Simulation summary

the Bethe-Salpeter equation (on r2SCAN's bands) run on LiI·H2O in Pmma finished: total oscillator strength of the lowest bright exciton = 2.08 per nm³, singlet–triplet energy gap ΔE_ST = 131.8 meV, E_b^BSE (lowest singlet exciton) = 0.545 eV, energy of the first bright exciton relative to the lowest singlet exciton = 69 meV
the Bethe-Salpeter equation (on r2SCAN's bands) run on AlPS4 in P222 finished: total oscillator strength of the lowest bright exciton = 0.32 per nm³, singlet–triplet energy gap ΔE_ST = 318.5 meV, first bright exciton's oscillator strength in its most strongly absorbed polarisation = 1.0 per nm³, E_b^BSE (lowest singlet exciton) = 1.203 eV, energy of the first bright exciton relative to the lowest singlet exciton = 818 meV
the Bethe-Salpeter equation (on r2SCAN's bands) run on ReAgO4 in I4_1/a finished: total oscillator strength of the lowest bright exciton = 0.50 per nm³, singlet–triplet energy gap ΔE_ST = 183.2 meV, first bright exciton's oscillator strength in its most strongly absorbed polarisation = 0.8 per nm³, E_b^BSE (lowest singlet exciton) = 0.688 eV, E(first bright exciton) − E(S_1) = 90 meV, offset above S_1 of the lowest singlet exciton that is not optically dark = 73 meV
the Bethe-Salpeter equation (on r2SCAN's bands) run on NbOBr3 in P-42_1m finished: total oscillator strength of the lowest bright exciton = 0.58 per nm³, singlet–triplet energy gap ΔE_ST = 384.0 meV, first bright exciton's oscillator strength in its most strongly absorbed polarisation = 0.9 per nm³, E_b^BSE (lowest singlet exciton) = 1.036 eV, energy of the first bright exciton relative to the lowest singlet exciton = 289 meV
the Bethe-Salpeter equation (on r2SCAN's bands) run on Rb2O2 in Immm finished: total oscillator strength of the lowest bright exciton = 0.26 per nm³, singlet–triplet energy gap ΔE_ST = 934.8 meV, first bright exciton's oscillator strength in its most strongly absorbed polarisation = 0.8 per nm³, E_b^BSE (lowest singlet exciton) = 1.471 eV, energy of the first bright exciton relative to the lowest singlet exciton = 168 meV, offset above S_1 of the lowest singlet exciton that is not optically dark = 0.000 meV
the Bethe-Salpeter equation (on r2SCAN's bands) run on PtS2Cl6 in P-1 finished: total oscillator strength of the lowest bright exciton = 0.17 per nm³, singlet–triplet energy gap ΔE_ST = 424.5 meV, E_b^BSE (lowest singlet exciton) = 0.854 eV, energy of the first bright exciton relative to the lowest singlet exciton = 64 meV
the Bethe-Salpeter equation (on r2SCAN's bands) run on ordered In0.5Al0.5PS4 in P222 finished: total oscillator strength of the lowest bright exciton = 0.22 per nm³, singlet–triplet energy gap ΔE_ST = 325.0 meV, first bright exciton's oscillator strength in its most strongly absorbed polarisation = 0.7 per nm³, E_b^BSE (lowest singlet exciton) = 0.905 eV, energy of the first bright exciton relative to the lowest singlet exciton = 204 meV
the Bethe-Salpeter equation (on r2SCAN's bands) run on CdBiAgF6 in P-6 finished: total oscillator strength of the lowest bright exciton = 0.33 per nm³, singlet–triplet energy gap ΔE_ST = 525.8 meV, first bright exciton's oscillator strength in its most strongly absorbed polarisation = 0.5 per nm³, E_b^BSE (lowest singlet exciton) = 1.670 eV, energy of the first bright exciton relative to the lowest singlet exciton = 1038 meV
the Bethe-Salpeter equation (on r2SCAN's bands) run on YTlCs2Br6 in Fm-3m finished: total oscillator strength of the lowest bright exciton = 0.32 per nm³, singlet–triplet energy gap ΔE_ST = 329.1 meV, E_b^BSE (lowest singlet exciton) = 0.634 eV, energy of the first bright exciton relative to the lowest singlet exciton = 0.000 meV
the Bethe-Salpeter equation (on r2SCAN's bands) run on BrCl in Cmcm finished: total oscillator strength of the lowest bright exciton = 16.80 per nm³, singlet–triplet energy gap ΔE_ST = 574.9 meV, E_b^BSE (lowest singlet exciton) = 1.302 eV, energy of the first bright exciton relative to the lowest singlet exciton = 991 meV
the Bethe-Salpeter equation (on r2SCAN's bands) run on K2ZnCl4 in Pnma finished: total oscillator strength of the lowest bright exciton = 1.66 per nm³, singlet–triplet energy gap ΔE_ST = 384.6 meV, first bright exciton's oscillator strength in its most strongly absorbed polarisation = 5.0 per nm³, E_b^BSE (lowest singlet exciton) = 1.057 eV, energy of the first bright exciton relative to the lowest singlet exciton = 0.000 meV, offset above S_1 of the lowest singlet exciton that is not optically dark = 0.000 meV
the Bethe-Salpeter equation (on r2SCAN's bands) run on GaOCl in Pca2_1 finished: total oscillator strength of the lowest bright exciton = 0.31 per nm³, first bright exciton's oscillator strength in its most strongly absorbed polarisation = 0.9 per nm³, E_b^BSE (lowest singlet exciton) = 0.740 eV, energy of the first bright exciton relative to the lowest singlet exciton = 0.000 meV
the Bethe-Salpeter equation (on r2SCAN's bands) run on GeH2·NH3·H2O in P2_1/c finished: total oscillator strength of the lowest bright exciton = 5.62 per nm³, singlet–triplet energy gap ΔE_ST = 182.3 meV, first bright exciton's oscillator strength in its most strongly absorbed polarisation = 16.9 per nm³, E_b^BSE (lowest singlet exciton) = 1.092 eV, energy of the first bright exciton relative to the lowest singlet exciton = 0.000 meV, offset above S_1 of the lowest singlet exciton that is not optically dark = 0.000 meV
the Bethe-Salpeter equation (on r2SCAN's bands) run on CrAgKO4 in P6_3 finished: total oscillator strength of the lowest bright exciton = 0.38 per nm³, singlet–triplet energy gap ΔE_ST = 268.5 meV, first bright exciton's oscillator strength in its most strongly absorbed polarisation = 0.6 per nm³, E_b^BSE (lowest singlet exciton) = 1.512 eV, energy of the first bright exciton relative to the lowest singlet exciton = 1 meV
the Bethe-Salpeter equation (on r2SCAN's bands) run on LiNH3I in Cmc2_1 finished: total oscillator strength of the lowest bright exciton = 2.03 per nm³, singlet–triplet energy gap ΔE_ST = 94.2 meV, E_b^BSE (lowest singlet exciton) = 0.678 eV, energy of the first bright exciton relative to the lowest singlet exciton = 0.000 meV
the Bethe-Salpeter equation (on r2SCAN's bands) run on VHgAgO4 in C2 finished: total oscillator strength of the lowest bright exciton = 0.24 per nm³, singlet–triplet energy gap ΔE_ST = 69.9 meV, first bright exciton's oscillator strength in its most strongly absorbed polarisation = 0.7 per nm³, E_b^BSE (lowest singlet exciton) = 0.553 eV, energy of the first bright exciton relative to the lowest singlet exciton = 0.000 meV